TaCo₂B₂ (space group #139) by SevenNet-l3i5 (machine-learned potential) -> energy of formation -0.60 eV/atom
NaKZnS₂ (space group #156) by HSE06 hybrid DFT -> mean electron mass 0.19 m_e